Computed values

4H-AlN, temperature: 300 / Boltzmann equation in r²SCAN / r2SCAN BTE lattice thermal conductivity at 300 K, averaged over x, y and z 240.34 W m-1 K-1 / κ_lat along the lowest-conductivity axis (T = 300 K, r²SCAN) 207 W m-1 K-1 / ratio of largest to smallest principal lattice thermal conductivity at 300 K from the phonon Boltzmann equation at the r²SCAN level 1.24 / mean phonon Γ/ω at 300 K (r2SCAN BTE) 0.20 % / coherence fraction κ_C/(κ_P + κ_C) at 300 K from r2SCAN BTE calculations 0.00 %; vs observed: AlN (hexagonal, P63mc): thermal conductivity = 285 W/(m K)